formula  system  theory  remark  result
bare TiN(100) surface  reaction Mo(cht)(CO)3 → C10H7MoO3* + H* (by C-H scission, on the surface's metal atoms; Mo(cht)(CO)3 = tricarbonyl(cycloheptatriene)molybdenum) at a full inhibitor layer of pyridine (bound by pyridine → C5H4N* + ½ H2; 4.5 per nm²), 1.78 nm² cell, gas at 10 Pa  transition-state theory on optB88-vdW//r²SCAN+rVV10  not checked against measurements; a higher saddle may lie on the way; with estimated vibrations  log10 of the reactive uptake coefficient at 250 °C -31.3
bare Mo(110)  reaction MoCl5 → MoCl4* + Cl* at a full inhibitor layer of phenylphosphonic acid (bound by PhPO3H2 → PC6H6O3* + ½ H2; 2.0 per nm²), 1.54 nm² cell, gas at 10 Pa  transition-state theory on rev-vdW-DF2//r²SCAN+rVV10  not checked against measurements; each molecule is taken to wait as the bound ion; from a constrained structure, not a true saddle; the inhibitors move aside, over an unknown barrier; with estimated vibrations  log10 of the reactive uptake coefficient at 400 °C -0.1
amorphous SiO2 with a methylated surface, used as a model of SiOCH, having 2.8 Si-CH3 and 1.4 OH per square nanometer  reaction [C2H3O2]* + Ru(PhEt)(Et-chd) → [C2H3O2]Ru(PhEt)* + Et-chd (Ru(PhEt)(Et-chd) = (1-ethyl-1,4-cyclohexadiene)(ethylbenzene)ruthenium) at a full inhibitor layer of acetic acid (bound by AcOH + OH* → C2H3O2* + H2O; 0.7 per nm²), 1.45 nm² cell, gas at 10 Pa  transition-state theory on HSE06-D3(BJ)//r²SCAN+rVV10  not checked against measurements; no saddle was found; one patch of a glass that a learned potential made; the products lie above the transition state; the slab may have a lower form; with estimated vibrations  log10 of the reactive uptake coefficient at 250 °C -25.5
aminated monoclinic HfO2(001), with 3.8 bridging NH2 and 3.8 bridging OH per nm²  reaction [C6H6N]* + HfCl4 → Cl* + [C6H6N]HfCl3 at a full inhibitor layer of aniline (bound by aniline + NH2* → C6H6N* + NH3; 3.8 per nm²), 1.06 nm² cell, gas at 10 Pa  transition-state theory on rev-vdW-DF2//r²SCAN+rVV10  not checked against measurements; no saddle was found; the products lie above the transition state; the slab has a lower form; with estimated vibrations  log10 of the reactive uptake coefficient at 250 °C -8.6
bare W(110) surface  reaction SiH2I2 → SiH2I* + I* at a full inhibitor layer of aniline (bound by aniline → C6H6N* + ½ H2; 2.7 per nm²), less one molecule per cell,, 1.48 nm² cell, gas at 10 Pa  transition-state theory on optB88-vdW//r²SCAN+rVV10  not checked against measurements; an upper limit; with estimated vibrations  log10 of the reactive uptake coefficient at 400 °C 0.0